{"compound": "Al3Co3Ti2", "space_group": "R3m", "method": "r2SCAN", "net magnetization [Bohr magnetons per atom]": 0.64}
{"compound": "Al2BInP4", "space_group": "P3m1", "system": "(11-20)-oriented surface, 5.6 Å slab", "method": "LDA", "remark": "doubtful: it includes the strain energy of another functional's geometry", "surface energy γ [J/m^2]": 0.74}
{"compound": "IrO4Ru", "space_group": "Cmmm", "method": "SevenNet-0 (machine-learned potential)", "formation energy from the elements [eV per atom]": -0.92}
{"compound": "C4Si2VW", "space_group": "P3m1", "method": "PBE", "density of states within about 0.4 eV of the Fermi energy [states/eV per atom]": 0.475}
{"compound": "CaCdO6Si2", "space_group": "C2/c", "system": "neutral Cd vacancy (VCd), 40-site supercell", "method": "LDA", "remark": "doubtful: the moment doesn't fit the electron count, so bands are partly filled on this k-mesh", "net μ_spin per cell [Bohr magnetons]": 0.969, "largest atomic spin magnetic moment [Bohr magnetons]": 0.205}
{"compound": "PTa", "space_group": "P-6m2", "system": "(11-20)-oriented surface, 16.4 Å slab", "method": "SCAN", "remark": "doubtful: it includes the strain energy of another functional's geometry", "surface energy γ [J/m^2]": 2.76}
{"compound": "Ge3N8Si2Ti", "space_group": "Pm", "system": "C dopant on a N site (CN) (site 2 of 8), 1/24 substitution", "method": "PBE+rVV10L", "net μ_spin per cell [Bohr magnetons]": 1, "largest atomic spin magnetic moment [Bohr magnetons]": 0.312}
{"compound": "AgAuMg6", "space_group": "P4/mmm", "system": "neutral Ag vacancy (VAg), 32-atom supercell, referenced to the pure elements", "method": "LDA", "remark": "doubtful: it includes the strain energy of another functional's geometry", "defect formation enthalpy ΔH_f [eV]": 1.14}
{"compound": "HfO8TiZr2", "space_group": "I-42m", "system": "vanadium dopant on a Hf site, 1/5 substitution", "method": "r2SCAN+D3(BJ)", "remark": "doubtful: it includes the strain energy of another functional's geometry", "substitution energy [eV]": 5.12}
{"compound": "Co4GeSi3", "space_group": "R3", "system": "Ni substituting for Co (next to 6 Co, 1 Ge and 6 Si), 1 in 16", "method": "PBEsol", "a-axis length [angstrom]": 6.258, "unit-cell edge length c [angstrom]": 7.726, "average distance from the dopant site to its 13 nearest neighbors [angstrom]": 2.546, "per-atom volume change ΔV/V_0 [%]": 0.248}
{"compound": "HfTi3Si8", "space_group": "Amm2", "method": "PET-MAD-S 1.6 (machine-learned potential)", "bulk modulus B [GPa]": 132}
{"compound": "CSi3", "space_group": "P3m1", "system": "(11-20)-oriented surface, 5.1 Å slab", "method": "PBEsol", "surface energy γ [J/m^2]": 1.05}
{"compound": "L10 NiPd", "space_group": "P4/mmm", "system": "(110)-oriented surface, 9.4 Å slab", "method": "PBEsol", "net magnetization [Bohr magnetons per atom]": 0.56}
{"compound": "C2NbSi", "space_group": "R3m", "system": "(11-20)-oriented surface, 4.8 Å slab", "method": "PBEsol", "surface energy γ [J/m^2]": 1.99}
{"compound": "Ga2In2STe3", "space_group": "R3m", "method": "PBE+D3(BJ)", "volume per atom [A^3/atom]": 30.1}
{"compound": "β-N4Si3", "system": "(0001)-oriented surface, 4.4 Å slab", "method": "PBE", "VBM depth below vacuum [eV]": 5.84}
{"compound": "GeBi2Te4", "space_group": "R-3m", "system": "sheet, 2 layers", "method": "SCAN", "VBM depth below vacuum [eV]": 4.91}
{"compound": "Co2Fe3Ni", "space_group": "P4/mmm", "system": "-3% biaxial strain in the (001) plane", "method": "PBE", "density of states within about 0.4 eV of the Fermi energy [states/eV per atom]": 0.997, "spin polarization near E_F [%]": -70.51, "largest atomic spin magnetic moment [Bohr magnetons]": 2.758}
{"compound": "AlAsInSb", "space_group": "P3m1", "system": "(11-20)-oriented surface, 10.9 Å slab", "method": "PBEsol0", "electron affinity χ [eV]": 3.73}
{"compound": "Sc2O3", "system": "(0001) film, about 7 Å thick, with S for the outermost O", "method": "PBEsol", "mean nearest-neighbour distance [angstrom]": 2.320, "geometric thickness (center to center of the outermost atoms) [angstrom]": 6.041, "nearest-neighbour separation between a substitutional atom and the host film [angstrom]": 2.369}
{"compound": "Al3S4", "space_group": "I41/amd", "system": "Pb substituting for Al (6-fold site), 1 in 12", "method": "r2SCAN", "remark": "doubtful: it includes the strain energy of another functional's geometry", "substitution energy [eV]": 1.53}
{"compound": "ilmenite-type AsLiO3", "space_group": "R-3", "system": "Sn dopant on an As site (SnAs), 25% Sn doping", "method": "PBE+D3", "net μ_spin per cell [Bohr magnetons]": 1.001, "largest atomic spin magnetic moment [Bohr magnetons]": 0.111}
{"compound": "AlGa3Mg2O8", "space_group": "R-3m", "method": "PBEsol", "volume per atom [A^3/atom]": 10.2}
{"compound": "NbSi4W", "space_group": "Cmmm", "system": "(100)-oriented surface, 6.9 Å slab", "method": "r2SCAN", "E_vac − E_F [eV]": 4.18}